At the PBEsol + Boltzmann transport with a constant mean free path level, YPdZn (space group Pnma, orthorhombic) (structure optimized with r2SCAN, axes chosen so that c > a > b) (remark: the same calculation in r2SCAN missed its lab check; so anisotropic that a polycrystal's value can lie far from the mean) shows a 295 K ordinary Hall coeff. (low field, B along a, − for electrons, + for holes) of 1.71 ×10⁻¹⁰ m³/C, a low-field Hall coefficient R_0 for H ∥ b at T = 295 K of 1.52 ×10⁻¹⁰ m³/C, a low-field ordinary Hall coefficient R_H at 295 K for B ∥ c of 2.25 ×10⁻¹⁰ m³/C and a 295 K ordinary Hall coeff. (low field, avg. over directions, − for electrons, + for holes) of 1.83 ×10⁻¹⁰ m³/C.
According to r2SCAN + Boltzmann transport with a constant mean free path, L12 NbZn3 (space group Pm-3m, cubic) (structure optimized with r2SCAN) (remark: this method missed its lab check; the mean Hall coefficient's sign depends on the scattering that is assumed; the bands' parts of the mean Hall coefficient nearly cancel, so unequal scattering could change even its sign) has an ordinary Hall coefficient R_0 in the weak-field limit at 295 K (negative for electron-like carriers) of 0.680 ×10⁻¹⁰ m³/C.
At the r2SCAN+SOC + Boltzmann transport with a constant relaxation time level, LaCoGe3 (space group I4mm, tetragonal) (structure optimized with r2SCAN) (remark: the same calculation in r2SCAN missed its lab check on Hall coefficients for a constant mean free path) shows a 295 K ordinary Hall coeff. (low field, B along a, − for electrons, + for holes) of 2.30 ×10⁻¹⁰ m³/C, a low-field ordinary Hall coefficient R_H at 295 K for B ∥ c of 2.47 ×10⁻¹⁰ m³/C and a 295 K ordinary Hall coeff. (low field, avg. over directions, − for electrons, + for holes) of 2.35 ×10⁻¹⁰ m³/C.
According to r2SCAN+SOC + Boltzmann transport with a constant relaxation time, Zr3Cu4Si6 (space group I4/mmm, tetragonal) (structure optimized with r2SCAN) (remark: the same calculation in r2SCAN missed its lab check on Hall coefficients for a constant mean free path; so anisotropic that a polycrystal's value can lie far from the mean) has a 295 K ordinary Hall coeff. (low field, B along a, − for electrons, + for holes) of 4.96 ×10⁻¹⁰ m³/C, a low-field ordinary Hall coefficient R_H at 295 K for B ∥ c of 1.93 ×10⁻¹⁰ m³/C and a 295 K ordinary Hall coeff. (low field, avg. over directions, − for electrons, + for holes) of 3.95 ×10⁻¹⁰ m³/C.
According to HSE06 + Boltzmann transport with a constant mean free path, Pd3Pb2Te2 (space group Pmmn, orthorhombic) (structure optimized with r2SCAN, axes chosen so that b > c > a) (remark: the same calculation in r2SCAN missed its lab check) has a 295 K ordinary Hall coeff. (low field, B along a, − for electrons, + for holes) of 1.76 ×10⁻¹⁰ m³/C, a low-field Hall coefficient R_0 for H ∥ b at T = 295 K of -6.42 ×10⁻¹⁰ m³/C, a low-field ordinary Hall coefficient R_H at 295 K for B ∥ c of -8.17 ×10⁻¹⁰ m³/C and a 295 K ordinary Hall coeff. (low field, avg. over directions, − for electrons, + for holes) of -4.27 ×10⁻¹⁰ m³/C.
At the PBEsol + Boltzmann transport with a constant relaxation time level, HfRuSi (space group P-62m) (r2SCAN structure) (remark: the same calculation in r2SCAN missed its lab check on Hall coefficients for a constant mean free path; so anisotropic that a polycrystal's value can lie far from the mean) shows a 295 K ordinary Hall coeff. (low field, B along a, − for electrons, + for holes) of -0.820 ×10⁻¹⁰ m³/C, a low-field ordinary Hall coefficient R_H at 295 K for B ∥ c of -8.07 ×10⁻¹⁰ m³/C and a 295 K ordinary Hall coeff. (low field, avg. over directions, − for electrons, + for holes) of -3.24 ×10⁻¹⁰ m³/C.
At the PBEsol + Boltzmann transport with a constant mean free path level, Os3Sn7 (space group Im-3m, cubic) (structure optimized with r2SCAN) (remark: the same calculation in r2SCAN missed its lab check) shows an ordinary Hall coefficient R_0 in the weak-field limit at 295 K (negative for electron-like carriers) of 11.1 ×10⁻¹⁰ m³/C.
According to LAK + Boltzmann transport with a constant relaxation time, Hf2Pd (space group Fd-3m, cubic) (structure optimized with r2SCAN) (remark: the same calculation in r2SCAN missed its lab check on Hall coefficients for a constant mean free path; it has a gap, or nearly one, in some functional, so may be no metal) has an ordinary Hall coefficient R_0 in the weak-field limit at 295 K (negative for electron-like carriers) of 17.5 ×10⁻¹⁰ m³/C.
At the r2SCAN+SOC + Boltzmann transport with a constant mean free path level, MoSi2-type Au2Al (structure optimized with r2SCAN) (remark: the same calculation in r2SCAN missed its lab check; the lattice has imaginary phonons at 295 K in one or more functionals) shows a 295 K ordinary Hall coeff. (low field, B along a, − for electrons, + for holes) of 1.91 ×10⁻¹⁰ m³/C, a low-field ordinary Hall coefficient R_H at 295 K for B ∥ c of 1.61 ×10⁻¹⁰ m³/C and a 295 K ordinary Hall coeff. (low field, avg. over directions, − for electrons, + for holes) of 1.81 ×10⁻¹⁰ m³/C.
According to HSE06 + Boltzmann transport with a constant mean free path, SrPdGe3 (space group I4mm, tetragonal) (structure optimized with r2SCAN) (remark: the same calculation in r2SCAN missed its lab check; a component's sign depends on the scattering that is assumed) has a 295 K ordinary Hall coeff. (low field, B along a, − for electrons, + for holes) of -1.27 ×10⁻¹⁰ m³/C, a low-field ordinary Hall coefficient R_H at 295 K for B ∥ c of 2.52 ×10⁻¹⁰ m³/C and a 295 K ordinary Hall coeff. (low field, avg. over directions, − for electrons, + for holes) of -0.008 ×10⁻¹⁰ m³/C.
At the r2SCAN+SOC + Boltzmann transport with a constant relaxation time level, luberoite (Pt5Se4) (structure optimized with r2SCAN, axes chosen so that c > a > b) (remark: the same calculation in r2SCAN missed its lab check on Hall coefficients for a constant mean free path) shows a 295 K ordinary Hall coeff. (low field, avg. over directions, − for electrons, + for holes) of 0.255 ×10⁻¹⁰ m³/C.
At the HSE06 + Boltzmann transport with a constant relaxation time level, SrCa2In2Ge (space group Cmcm) (r2SCAN structure, axes a < b < c) (remark: the same calculation in r2SCAN missed its lab check on Hall coefficients for a constant mean free path; so anisotropic that a polycrystal's value can lie far from the mean) shows a 295 K ordinary Hall coeff. (low field, B along a, − for electrons, + for holes) of 19.1 ×10⁻¹⁰ m³/C, a low-field Hall coefficient R_0 for H ∥ b at T = 295 K of -4.19 ×10⁻¹⁰ m³/C, a low-field ordinary Hall coefficient R_H at 295 K for B ∥ c of -10.8 ×10⁻¹⁰ m³/C and a 295 K ordinary Hall coeff. (low field, avg. over directions, − for electrons, + for holes) of 1.36 ×10⁻¹⁰ m³/C.